scandium indium aluminum oxide (ScInAl2O6) (space group R3) / LDA / volume 9.7 Å³/atom
PdSbTe (space group P213) / PBE (remark: doubtful: it includes the strain energy of another functional's geometry) / formation energy -0.33 eV/atom
CaTlScN2 (space group R3m), (11-20) surface, 6.8 Å film / rev-vdW-DF2 / electron affinity 2.69 eV
ScSbSTe2 (space group Cm), sheet, thickness of 2 layers / LDA (remark: doubtful) / work function 5.01 eV